Calculated properties

amorphous In-Ga-O with In:Ga = 3:1, O atom (neighbours Ga at 1.87 Å (which has 5 O), In at 2.17 Å (5 O), In at 2.21 Å (6 O), In at 2.30 Å (5 O); 2.55 Å from the defect) at an O vacancy holding two H (charge 0; as two H on metals; the missing O was bonded to 3 In and 1 Ga; nearest metals In at 2.1 Å, Ga at 2.2 Å, In at 2.3 Å, In at 2.4 Å and In at 3.3 Å)
functional: HSE06 on r2SCAN geometries
remark: such values missed their lab check; a learned potential made the glass
nuclear quadrupole coupling constant C_Q of ¹⁷O: -2.33 MHz
EFG asymmetry parameter η: 0.67

C:Hf₀.₅Zr₀.₅O₂ (antipolar Pbca, C on 3.12% of anion sites, compensating V_O on 3.12% of O sites), relaxed lattice parameters and positions (zero stress), one Hf₁₆Zr₁₆C₂O₆₀ SQS, no configurational averaging
functional: DFT-PBEsol
remark: not checked against measurements
smallest pseudocubic lattice constant: 5.038 angstrom
middle pseudocubic lattice parameter: 5.082 angstrom
largest pseudocubic lattice parameter: 5.210 angstrom

reaction Ru(Me-amd)2(CO)2* → Ru(Me-amd)2(CO)* + CO* on Ru(10-15) precovered with 5.9 CH3 per nm², 1.69 nm² cell, Me-amd: N,N'-dimethylacetamidinate
functional: harmonic transition-state theory on RPBE//rev-vdW-DF2
remark: the layer rearranges into a higher form than its reference, and a lower one may exist; the saddle has no imaginary mode on a rigid slab; the search may have missed a lower arrangement of the layer; may be too fast, as any rise to the separated fragments isn't counted; the reactant is unbound in this method, so this means little
log₁₀ of the forward rate constant k_f (s⁻¹) at 200 °C: 8.1
log₁₀ of the forward rate constant k_f (s⁻¹) at 300 °C: 8.9
log₁₀ of the forward rate constant k_f (s⁻¹) at 400 °C: 9.5

amorphous hydrogenated silicon carbonitride (a-SiCN:H) containing 21 at.% hydrogen (Si₄₆N₃₂C₂₆H₂₈ model), reaction Si-C + H2 → Si-H + H-C of one molecule with one Si-C bond, at a representative 1.96 Å Si–C bond, with the attacked Si coordinated by 3 N and 1 C, and the leaving C by 4 Si at 111°, 122° and 127° to that bond
functional: r2SCAN+rVV10
remark: this method missed its lab check on reaction energies; the glass is a bond-switching model; this glass's gap and easiest reactions may be those of defects
E(product) − E(empty glass) − E(free molecule): 1.03 eV

bare (-111) surface of monoclinic HfO₂, Ti atom (in Cl3Ti; bonded to 3 Cl, and to 2 O of the surface) of the adsorbed product of the step TiCl3* → TiCl2* + Cl* (earlier: TiCl4 dissociates at its bond to Cl), areal coverage of 0.76 per square nanometer
functional: r2SCAN ΔSCF on r2SCAN+rVV10 geometries
remark: not checked against measurements; the product may have lower forms; less sure, as electrons probably drifted into a level that the hole pulls down; less sure for a transition metal in a compound
ΔBE(Ti 2p3/2) vs. gas-phase TiCl₄ (reference Ti bonded to 4 Cl): -1.88 eV
final-state term of ΔBE(Ti 2p3/2) vs. gas-phase TiCl₄ (reference Ti bonded to 4 Cl): -1.31 eV

the reaction N2H4* → 2 NH2* on Ir(211) precovered with 9.1 NH per nm², 1.09 nm² cell
functional: rev-vdW-DF2
remark: the barrier may be too high, as the path starts above the reactants' lowest state; the saddle has no imaginary mode on a rigid slab; the layer rearranges into a higher form than its reference, and a lower one may exist; the barrier may be too low, as DFT didn't follow the whole path
nitrogen–nitrogen distance in the transition structure (bond being broken): 2.17 angstrom
net atomic Bader charges summed over the adsorbate in the transition state: -0.14 e
zero-point vibrational energy correction to the forward reaction barrier: -0.14 eV

gas-phase protolysis TiCpCl3 + HI → TiCpCl2I + HCl
functional: transition-state theory with Eckart tunneling on r2SCAN-D4//ωB97X-D3(BJ)
remark: the same calculation in ωB97M-V missed its lab check on rates
log₁₀ of the rate coefficient in cm³ molecule⁻¹ s⁻¹ at 100 °C in the high-pressure limit: -22.4
log₁₀ of the rate coefficient in cm³ molecule⁻¹ s⁻¹ at 200 °C in the high-pressure limit: -20.7
log₁₀ of the rate coefficient in cm³ molecule⁻¹ s⁻¹ at 300 °C in the high-pressure limit: -19.5
log₁₀ of the rate coefficient in cm³ molecule⁻¹ s⁻¹ at 400 °C in the high-pressure limit: -18.7

SiO₂(101) (α-cristobalite, 4.9 single silanols/nm²), band of the O-H stretch of hydrogen-bonded OH bonded to Hf and Si (one mode per cell) at the reacting site before the step O-HfI3* + H2O → O-HfI2(OH)* + HI (earlier: HfI4 binds at O-H and loses I as HI), slab model with a cell area of 1.6 nm²
functional: DFT-PBEsol
remark: such values missed their lab check in r2SCAN+rVV10
ω_harm: 3183 1/cm

gas-phase ligand exchange MoHCp(CO)3 + AlCl3 → MoHCl(CO)3 + AlCpCl2
functional: ωB97M-V//ωB97X-D3(BJ)
remark: not checked against measurements
TS enthalpy at 298 K relative to separated reactants (singlet pathway, step 1 of 2): 69.8 kJ/mol

ferroelectric o-phase (Pca21) Hf₀.₅Zr₀.₅O₂ (111) layer between two grounded Ru (0001) contacts, 6 cation planes thick, ordered alloy, hcp Ru strained to fit the film, abrupt single-domain model, polarization counted from cubic fluorite, with In in place of all the outermost cations and 1/2 O removed for each outermost cation at its top interface, polarized toward the top interface
functional: PBEsol with a finer k-mesh on r2SCAN+rVV10 geometries
remark: the same calculation in HSE06 missed its lab check
n-type SBH (polarization away from the interface): 1.62 eV
electron barrier height for polarization directed toward the interface: 2.57 eV
depth of the valence-band maximum below the electrode Fermi level (P away from the interface): 2.38 eV
p-type SBH (polarization into the interface): 1.42 eV

single Pt adatom on monolayer h-BN under 3% of biaxial tension
functional: rev-vdW-DF2
remark: the same calculation in r2SCAN+rVV10 missed its lab check on metal adatoms
E_ad, free-atom reference (negative for exothermic adsorption): -2.015 eV

chlorinated α-Al2O3(0001), with 5.1 terminal Cl and 5.1 bridging OH per nm², reaction O-H* + SiH2(NEt2)2 → O-SiH2(NEt2)* + HNEt2 (first ligand exchange), 1.37 nm² cell
functional: r2SCAN+rVV10
zero-point correction to the activation barrier from an intermediate: -0.05 eV
ZPE(TS) − ZPE(separated reactants): -0.10 eV
zero-point vibrational energy (ZPVE) correction to the adsorption energy of the reactant before it reacts: 0.00 eV
zero-point vibrational energy (ZPVE) correction to the reaction energy between separated reactants and separated products: 0.01 eV

SiClI₂* → SiI₂* + Cl* on Si/Ti-terminated Ti₅Si₃(0001)
functional: optB88-vdW//rev-vdW-DF2
remark: the same calculation in rev-vdW-DF2 missed its lab check; the program warned about an electronic state; an earlier saddle may be higher; further bonds break past the saddle
reaction barrier measured from the adsorbed reactant: 0.11 eV

reaction SiH3N(CH3)2* → N(CH3)2* + SiH3* on Ni-terminated δ-Ni2Si(100) (axes b < a < c) precovered with 3.8 N(CH3)2 per nm², periodic surface cell of 1.05 square nanometres
functional: harmonic transition-state theory on optB88-vdW//rev-vdW-DF2
remark: the same calculation in rev-vdW-DF2 missed its lab check on clean surfaces' barriers; the surface itself rearranges; the layer rearranges into a higher form than its reference, and a lower one may exist; the barrier may be too high, as the path starts above the reactants' lowest state; may be too fast, as any rise to the separated fragments isn't counted
log₁₀ of the forward rate constant k_f (s⁻¹) at 200 °C: -11.0
log₁₀ of the forward rate constant k_f (s⁻¹) at 300 °C: -7.1
log₁₀ of the forward rate constant k_f (s⁻¹) at 400 °C: -4.4

structurally amorphous W₆₀B₁₅N₂₅, melt-quench model
functional: r2SCAN on PBEsol geometries
remark: some light atoms bonded to each other; a learned potential made the glass
approximate W contribution to the projected density of states at the Fermi level: 92 %
approximate B contribution to the projected density of states at the Fermi level: 3 %
approximate N contribution to the projected density of states at the Fermi level: 5 %

clean Si0.75Ge0.25(001)-2×1, strained to the lattice of Si (−1.0%), reaction N (adatom) + Si (top layer) → N (top layer) + Si (adatom) (an adatom's exchange into the top layer), 2.36 nm² cell
functional: HSE06-D3(BJ)//r2SCAN+rVV10
remark: not checked against measurements; one random arrangement of the alloy
energy change of the reaction: 0.72 eV
ΔE_r to the product at the lowest-energy site found: 0.49 eV

amorphous LaAlO3, reaction Al-O + H2S → Al-SH + H-O of one molecule with one Al-O bond, at one 1.78 Å bond picked as typical, with the attacked Al bonded to 4 O, and the leaving O to 2 Al and 2 La at angles of 95°, 100° and 135° to the bond
functional: r2SCAN+rVV10
remark: a learned potential made the glass; other bonds change too; the molecule falls apart with no barrier; includes a lasting rearrangement of the glass
change in zero-point energy on reaction (from the free molecule and the empty glass): 0.17 eV

W(CH₃)₆* → W(CH₃)₅* + CH₃* step on Si-terminated tetragonal-phase WSi₂(112) at a N(CH₃)₂ pre-coverage of 3.2 nm⁻², periodic surface cell of 1.24 square nanometres
functional: harmonic transition-state theory on RPBE//rev-vdW-DF2
remark: may be too fast, as any rise to the separated fragments isn't counted
log10 of the reactive sticking probability at 300 °C, assuming no blocking by the layer: -15.3

pristine Cu(111), surface Cu atom (bonded to 9 Cu, and to S of the adsorbate; 0.1 Å above the adsorbate-free surface's top heavy atom; one of 2 alike) beside intact adsorbed Et2S, areal coverage of 1.14 per square nanometer
functional: r2SCAN ΔSCF on r2SCAN+rVV10 geometries
remark: its lab check passed, but had no case like this
binding energy of the Cu 2p3/2 photoemission line (zero at the Fermi level, calibrated using one measured line): 932.82 eV
E_B(Cu 2p3/2) − E_B(substrate Cu 2p3/2): 0.01 eV
initial-state component of the Cu 2p3/2 binding energy shift with respect to the substrate line: 0.03 eV
Cu 2p3/2 final-state shift vs. the substrate line: -0.02 eV

monoclinic zirconia (P2₁/c, no. 14), N interstitial, total spin moment of 1 μB in the +4 charge state and 0 μB in the +3 charge state, with a metastable structure in the +4 charge state
functional: DFT-HSE06
remark: one charge is never the lowest (negative U); the host also self-traps holes; from an extrapolated curve; such barriers missed their lab check, and real ones can be far lower
classical hole-capture energy barrier from the crossing of the configuration-coordinate curves, initial charge +3: 0.27 eV
hole capture barrier from Marcus theory (initial charge state +3): 0.28 eV

α-In₂Se₃-type single layer of AlInSeTe₂ whose five atomic planes run Te, Al, Se, In, Te from the bottom up, reference: polar form with bottom tetrahedral metal, AbCaB configuration with both cations octahedral and the middle anion centred, at its own equilibrium lattice constant
functional: DFT-PBEsol
remark: not checked against measurements; the gap closes away from the polar form, so it's sensitive to the k-mesh
total energy minus that of the polar structure: 277.71 meV per 5-atom cell

InGaZnO₄ (amorphous, surface OH: 6.9 nm⁻²), band of the Ga-O stretch of OH bonded to Ga (one mode per cell) at the reacting site before the step O-SiH3* + H2O → O-SiH2(OH)* + H2 (earlier: SiH3(NiPr2) binds at O-H and loses NiPr2 as HNiPr2), slab model with a cell area of 1.2 nm²
functional: rev-vdW-DF2
remark: one small patch, and a learned potential made the glass
mean bond distance of the stretching bonds: 1.837 angstrom

amorphous Ga-Zn-O with Ga:Zn = 2:1, O atom (bonded to 3 Zn; 3.56 Å from the defect) at interstitial H (charge +1; as a hydroxyl; nearest metals Ga at 2.4 Å, Zn at 2.4 Å, Ga at 2.6 Å, Ga at 3.1 Å and Ga at 3.3 Å)
functional: HSE06 on r2SCAN geometries
remark: such values missed their lab check; a learned potential made the glass
nuclear quadrupole coupling constant C_Q of ¹⁷O: 4.52 MHz

aqueous conversion of [WO3(C2H3NO2)]²⁻ (distorted trigonal bipyramidal, singlet, ligand bound by 1 O on N and 1 carbonyl O) to [WO3(C2H4NO2)(OH)]²⁻ (octahedral, singlet, ligand bound by 1 O on N and 1 carbonyl O, protonated at amide N), balanced by liquid water; ligand, in any protonation state: acetohydroxamate
functional: ωB97M-V/SMD//B3LYP-D4 with no outer waters
remark: not checked against measurements
ΔG⦵ at 25 °C: 23.1 kJ/mol

rhombohedral barium titanate, Ca-for-Ti substitution
functional: DFT-HSE06
nearest-neighbour distance d_NN of Ca (neighbour: O), charge 0: 2.21 angstrom
Ca off-site displacement, q = 0: 0.16 angstrom
nearest-neighbour distance d_NN of Ca (neighbour: O), charge -2: 2.21 angstrom
Ca off-site displacement, q = -2: 0.14 angstrom

bare β-Si3N4(0001), reaction SiH(NMe2)3 → SiH(NMe2)2* + NMe2* (dissociative adsorption), 1.50 nm² cell
functional: RPBE//r2SCAN+rVV10
remark: r2SCAN+rVV10 missed its lab check on barriers; a higher saddle may lie on the way
energy barrier relative to the adsorbed reactants: 0.35 eV
TS energy relative to isolated reactants: -0.41 eV
reverse barrier: 0.01 eV

beta-gallium oxide (C2/m, no. 12), In-for-Ga substitution neighboring an O vacancy, ground-state structure at each charge state q
functional: DD-r2SCAN
remark: the pair may not be bound; not checked against measurements
relaxation volume for q = +2, E_F at the VBM: 11.8 Å³
relaxation volume (charge state +2, electron reservoir at the CBM): 26.2 Å³
dΔE_f/dε for (001) in-plane biaxial strain (positive in tension), q = +2, ε_F = 0 at the VBM: -145 meV/%
dE_f/dε (uniaxial stress ∥ [100], tensile ε > 0, q = +2, E_F = E_VBM): 15 meV/%

zinc-blende SiGe (F-43m, no. 216), P-for-Si substitution neighboring a Si vacancy, chemically ordered alloy, total spin moment of 1 μ_B in the -2 charge state and 0 μ_B in the -3 charge state
functional: HISS
remark: the same atoms are lower as another defect; this method missed its lab check
trap level E_t − E_v (2-/3-): 1.31 eV
trap depth E_c − E_t (2-/3-): 0.04 eV

amorphous In-Zn oxide (In:Zn = 2:1), O atom (bonded to 2 In and 2 Zn; 2.80 Å from the defect) at an O vacancy (charge 0; the missing O was bonded to 3 In and 1 Zn; nearest metals In at 1.6 Å, In at 2.1 Å, In at 2.4 Å, Zn at 2.7 Å and In at 3.7 Å)
functional: HSE06 on r2SCAN geometries
remark: such values missed their lab check; a learned potential made the glass; it may ionize in a larger cell
nuclear quadrupole coupling constant C_Q of ¹⁷O: 2.55 MHz

Si occupying Mo sites at the coincidence-lattice interface of tetragonal MoSi₂(110) against Ti-terminated TiN(111), antisite occupying an Mo site 1.0 Å from the interface plane, one per 0.71 nm², surface cells matched 4:9, rotated by 0.1°, TiN strained 0.9% and 0.6%
functional: DFT-r2SCAN
remark: not checked against measurements; an idealized interface, with no sites tried inside the TiN
solute segregation energy, referenced to a substitutional site in bulk MoSi₂ (negative values favour segregation): -2.22 eV

non-crystalline In–Ga–Zn oxide with [In]:[Ga]:[Zn] = 1:3:6, Zn atom (bonded to 4 O; to 5 O without the defect; 3.80 Å from the defect) at an O vacancy with one H 2.4 Å away (charge -1; as H on metal; the missing O was bonded to 2 In, 1 Ga and 1 Zn; the metals nearest to the vacant site are In at 1.7 Å, Ga at 1.9 Å, Zn at 2.3 Å, In at 2.6 Å and Zn at 3.4 Å)
functional: DFT-r2SCAN
remark: such values missed their lab check; a learned potential made the glass; it may ionize in a larger cell; metals trap two of the electrons, and in HSE06 such forms are almost never as stable as charge +1
C_Q(⁶⁷Zn): 18.0 MHz
EFG asymmetry parameter η: 0.84

gallium arsenide (GaAs), Ga-on-As antisite neighboring a Zn-for-Ga substitution, ground-state structure at each charge state q
functional: DD-r2SCAN
remark: the spin is unsure
trap level E_t − E_v (+/0): 0.08 eV
dε(+1/0)/dP, referenced to the VBM: -10 meV/GPa
linear pressure coefficient of E_CBM − ε(+1/0): 124 meV/GPa